Crystal	Symmetry	measured	Theory	Result
TlAuPaTe3	P21/m	-	r2SCAN+rVV10	max. atomic-sphere spin moment ms 1.04 Bohr magnetons
CeFeSi2	P-1	-	r2SCAN	max. atomic-sphere spin moment ms 1.34 Bohr magnetons
LaPdF6	P-1	-	r2SCAN	max. atomic-sphere spin moment ms 0.62 Bohr magnetons
Y₃CoRh	P2₁/m, #11	-	r2SCAN	max. atomic-sphere spin moment ms 1.36 Bohr magnetons
La₂Fe₂In	Immm, #71	-	r2SCAN	max. atomic-sphere spin moment ms 2.81 Bohr magnetons
MnVF₄	P2₁/c, #14	-	r2SCAN+U	max. atomic-sphere spin moment ms 4.25 Bohr magnetons; avg. spin splitting (VBM − 1 eV to VBM) 0.006 eV; mean spin-splitting energy over the first 1 eV of the unoccupied bands 0.005 eV; total energy of the lowest non-AM ordering minus that of the lowest AM ordering 2.0 meV per magnetic atom
cubic perovskite KNiF₃	-	ordered moment = 1.9 μB (perovskite, for Ni, neutron diffraction)	r2SCAN+U	max. atomic-sphere spin moment ms 1.74 Bohr magnetons
dittmarite-type NH₄CoPO₄·H₂O	-	-	r2SCAN+U+rVV10	max. atomic-sphere spin moment ms 2.61 Bohr magnetons; avg. spin splitting (VBM − 1 eV to VBM) 0.004 eV; mean spin-splitting energy over the first 1 eV of the unoccupied bands 0.00 eV; total energy of the lowest non-AM ordering minus that of the lowest AM ordering 0.0 meV per magnetic atom
HfNb₃Zn₈	P3m1, #156	-	r2SCAN	max. atomic-sphere spin moment ms 0.66 Bohr magnetons
TiV₂As₃	Pmc2₁, #26	-	r2SCAN	max. atomic-sphere spin moment ms 1.49 Bohr magnetons; total energy of the lowest non-AM ordering minus that of the lowest AM ordering -33 meV per magnetic atom
cotunnite-type MnF₂	-	MnF2 (rutile, P42/mnm): ordered moment = 5 μB (for Mn)	r2SCAN+U	max. atomic-sphere spin moment ms 4.32 Bohr magnetons; avg. spin splitting (VBM − 1 eV to VBM) 0.009 eV; mean spin-splitting energy over the first 1 eV of the unoccupied bands 0.009 eV; total energy of the lowest non-AM ordering minus that of the lowest AM ordering 1.2 meV per magnetic atom
GdIn	Pmmm	-	r2SCAN	max. atomic-sphere spin moment ms 7.42 Bohr magnetons
AgVF₅	C2/c, #15	-	r2SCAN+U	max. atomic-sphere spin moment ms 0.78 Bohr magnetons; avg. spin splitting (VBM − 1 eV to VBM) 0.005 eV; mean spin-splitting energy over the first 1 eV of the unoccupied bands 0.008 eV; total energy of the lowest non-AM ordering minus that of the lowest AM ordering 0.0 meV per magnetic atom
MnGeON	P4/nmm, #129	-	r2SCAN+rVV10	max. atomic-sphere spin moment ms 2.88 Bohr magnetons
La₂FePtO₆	P1̄, #2	-	r2SCAN+U	max. atomic-sphere spin moment ms 3.35 Bohr magnetons
Cm₂SiO₄(CO₃)	P1̄, #2	-	r2SCAN	max. atomic-sphere spin moment ms 6.47 Bohr magnetons
Li₂WCl₆	R3̄, #148	-	r2SCAN+U+rVV10	max. atomic-sphere spin moment ms 1.27 Bohr magnetons
K2Na4Co2O5	P42/mnm	-	r2SCAN+U	max. atomic-sphere spin moment ms 2.32 Bohr magnetons; total energy of the lowest non-AM ordering minus that of the lowest AM ordering -67 meV per magnetic atom
FrTiI3	C2/m	-	r2SCAN+U+rVV10	max. atomic-sphere spin moment ms 1.73 Bohr magnetons
FeVO₄·H₂O	P1̄, #2	-	r2SCAN+U	max. atomic-sphere spin moment ms 3.98 Bohr magnetons
Cr₃RuRh₄	I4/mmm, #139	-	r2SCAN	max. atomic-sphere spin moment ms 2.89 Bohr magnetons
Zr₅Co₂Au	I4/mcm, #140	-	r2SCAN	max. atomic-sphere spin moment ms 0.67 Bohr magnetons
Zr₂CoSi	P2₁/m, #11	-	r2SCAN	max. atomic-sphere spin moment ms 0.84 Bohr magnetons
TiV₂Sb	P4₂/mmc, #131	-	r2SCAN	max. atomic-sphere spin moment ms 1.34 Bohr magnetons; total energy of the lowest non-AM ordering minus that of the lowest AM ordering -51 meV per magnetic atom